Calculated properties

Task: estimate the scalar-relativistic LDA result for an isolated neutral Ca–Ru atom pair (vs. E$_{cm}$, classical scattering on the repulsive part of V(r), lowest state found) (remark: not checked against measurements).
Answer: momentum-transfer cross section at 100 eV 3.68 Å², momentum-transfer cross section at 300 eV 2.37 Å², momentum-transfer cross section at 1000 eV 1.31 Å² and momentum-transfer cross section at 3000 eV 0.652 Å²

Q: What does binary-encounter-Bethe (BEB) theory on Hartree-Fock orbitals with an ωB97M-V threshold give for gaseous SbH (name: antimony monohydride) (remark: not checked against measurements)?
A: The maximum total EI cross section is 5.91 Å² and the electron energy E$_{max}$ at peak ionization cross section is 46 eV.

Task: estimate the HSE06 on r2SCAN+rVV10 geometries result for an unsupported (100) nanosheet comprising 6 cationic layers of orthorhombic Pca21-Hf$_{0.5}$Zr$_{0.5}$O$_{2}$ (c-axis polarization, alternating hafnium and zirconium planes, H$_{2}$O uptake of 4 per 26 Å² per side) (remark: not checked against measurements; some molecules are loosely bound and turn easily; sensitive to the arrangement of H; the k-mesh can miss a band edge).
Answer: ionisation potential at the positive polar surface 6.38 eV, E$_{vac}$ − E$_{VBM}$ at the negative polar surface 6.66 eV, χ (P⁺ surface) 0.97 eV, EA (negative polar face) 1.25 eV and calculated energy band gap (counting any surface states) 5.41 eV

Task: estimate the r2SCAN+rVV10//rev-vdW-DF2 result for CF$_{2}$C(O)O* → CFC(O)O* + F* on Cu(111) (remark: the same calculation in rev-vdW-DF2 missed its lab check).
Answer: barrier height from the adsorbed reactant to the transition state 0.66 eV

Q: What does PBEsol + Boltzmann transport with a constant mean free path give for AlNi$_{4}$Zr$_{5}$ in P4/m, tetragonal (r2SCAN-relaxed structure) (remark: the same calculation in r2SCAN missed its lab check)?
A: The n$_{H}$(295 K) from the magnitude of the mean Hall coefficient is 1.73 ×10²² cm⁻³ and the Hall mobility per nm of mean free path at 295 K is 1.86 cm²/Vs.

Q: What does r²SCAN give for an In atom (with a share of the trapped electrons; neighbours O at 2.11, 2.15, 2.16, 2.25 and 2.35 Å; nearest metal In at 2.72 Å; 3.14 Å from the defect) at interstitial H (charge -1; as a hydroxyl; nearest metals In at 2.6 Å, In at 2.6 Å, In at 2.6 Å, In at 2.8 Å and In at 3.1 Å) in amorphous indium gallium oxide with an atomic In:Ga ratio of 3:1 (remark: such values missed their lab check, which had only other elements; a learned potential made the glass; it may ionize in a larger cell; metals trap two of the electrons, and in HSE06 such forms are almost never as stable as charge +1; includes a lasting rearrangement of the glass)?
A: The ¹¹⁵In nuclear quadrupole coupling constant (C_Q) is -175 MHz and the asymmetry η$_{Q}$ of the quadrupole coupling tensor is 0.30.

Q: What does RPBE give for cluster of 5 Au atoms on Rh(111) (adsorbed without reacting with the surface) (remark: the same calculation in r2SCAN+rVV10 missed its lab check; a larger cell may hold a lower, longer shape)?
A: The energy of the heaped or upright form less the flat-lying form is 0.37 eV.

Task: estimate the scalar-relativistic ωB97M-V result for an isolated neutral V–Kr atom pair (lowest-lying state found, central collision (b = 0), energy in the centre-of-mass frame) (remark: not checked against measurements).
Answer: classical turning point at 1 eV 2.231 Å, classical turning point at 3 eV 1.953 Å, classical turning point at 10 eV 1.651 Å, classical turning point at 30 eV 1.364 Å, classical turning point at 100 eV 1.058 Å and classical turning point at 300 eV 0.807 Å

Task: estimate the HSE06 result for F at an interstitial site in indium monoarsenide (remark: a lower state may be missing; spin-orbit coupling matters here, and is left out; a charge may not be stable; this method missed its lab check).
Answer: charge-state transition level (+/-) referenced to the VBM 0.04 eV and charge-state transition level (+/-) under the CBM 0.39 eV

Q: What does HSE06 on r2SCAN geometries give for an O atom (bonded to 3 In and 1 Zn at 2.10 to 2.27 Å) in amorphous In-Ga-Zn oxide (In:Ga:Zn = 3:1:1) (defect-free, quenched sample 3) (remark: such values missed their lab check; a learned potential made the glass)?
A: The C_Q (e²qQ/h) of ¹⁷O is -2.74 MHz.

Task: estimate the r2SCAN+rVV10 result for an inhibitor layer of butanethiol (bound by BuSH + NH2* → C4H9S* + NH3) on dimerized Si(100)-(2×1) slab bearing one NH$_{2}$ per dimer along one side of the row and one H per dimer along the other (simulation cell cross-section 1.18 nm²) (remark: this method missed its lab check on layers' densities and losses; this layer may not form).
Answer: reaction energy per added molecule from 0 to 0.8 per nm² -0.64 eV, reaction energy per added molecule from 0.8 to 1.7 per nm² -0.71 eV, reaction energy per added molecule from 1.7 to 2.5 per nm² -0.50 eV and reaction energy per added molecule from 2.5 to 3.4 per nm² -0.50 eV

Task: estimate the r²SCAN result for F on an interstitial site at the (211) twin boundary in C11b-structured WSi$_{2}$ (solute in its most stable interstitial site, area per solute 0.85 nm²) (remark: not checked against measurements).
Answer: segregation energy, E$_{seg}$, with the solute at an interstitial site in bulk WSi$_{2}$ as reference (negative for attraction) -3.26 eV